First-principles data

Formula & Symmetry & System & Functional & Remark & Work function [eV] \\
\hline
NiAgCu2 & R3m & (11-20) surface, 3.9 Å film & r²SCAN & - & 4.39 \\
GaGeMg4Pt2 & P-6m2 & (11-20) face, 6.5 Å thick film & GGA-PBEsol & - & 4.12 \\
Zr4CoPt & P4/mcc & (101) surface, 8.3 Å film & HSE03 & - & 3.56 \\
HfIr2Mg & P4/mmm & (110) face, 11.4 Å thick film & LDA & - & 4.42 \\
CuPd3Pt2 & P4/mmm & (101) face, 10.7 Å thick film & optB88-vdW & - & 5.18 \\
Mo2S3Se3Ta & Cm & 2D sheet, N = 2 layers & r2SCAN-L & doubtful & 5.57 \\
Pt2ScSi2 & P4/nmm & (100) face, 11.6 Å thick film & HSE & - & 4.44 \\
Au2SnBi2 & P21/m & (010) surface, 4.3 Å film & r2SCAN+SOC & - & 4.21 \\
CoWP2 & P63/mmc & (11-20) surface, 6.5 Å film & r²SCAN & - & 5.09 \\
Ti4Nb4Zn & I4/mmm & (100) surface, 4.7 Å film & BEEF-vdW & - & 3.75 \\
Pt2Rh & I4_1/amd & (101) face, 7.6 Å thick film & TM & - & 5.40 \\
Bi2Pd4Sr & - & thin film exposing the (001) face, ~11 Å thick, indexed on the ordered crystal's axes, outermost Bi replaced by Sb & HSE03 & - & 3.95 \\
CO5Ti4 & C2/m & (100) face, 12.2 Å thick film & HSE & - & 3.10 \\
rock-salt AmP & - & (001) face, 14.0 Å thick film & MS-B86bl & - & 3.42 \\
PtY5Zn4 & P4/mmm & (101) face, 3.5 Å thick film & HSE & - & 3.54 \\
Au4LaY & - & thin film exposing the (101) face, thickness: approx. 10 Å & HSE & - & 4.25 \\
Ta2Mo5 & R-3m & (0001) surface, 12.8 Å film & r²SCAN & - & 3.87 \\
NiTi2 & - & thin film exposing the (101) face, approx. thickness: 14 Å, orientation: {310} (parent cubic basis), substitution: Nb for outermost Ti & GGA-PBEsol & - & 3.66 \\
CuPt3Y2 & P6_3/mmc & (10-10) face, 9.4 Å thick film & GGA-PBEsol & - & 3.58 \\
AgPtScZn & F-43m & (110) face, 4.5 Å thick film & r2SCAN+rVV10+SOC & - & 3.90 \\
IrSe4Sn & C2/m & 2D sheet, 1 monolayer & r2SCAN+D3(BJ)-ATM & - & 5.97 \\
AuBi2Te & R-3m & (11-20) surface, 8.3 Å film & GGA-PBEsol & - & 4.40 \\
Zr2Pt2GaSb & I-42d & (110) surface, 8.8 Å film & r²SCAN & - & 3.98 \\
Ba8AuIn2 & C2/m & (001) surface, 15.1 Å film & r²SCAN & doubtful: the cells may differ in a second way, such as a distortion that only some of them made, so their differences needn't come from the stated change & 2.15 \\